Simulation summary

[optB86b-vdW] PbSnC₄N₂H₁₆I₄Br₂ [P1]: volume = 16.8 Å3/atom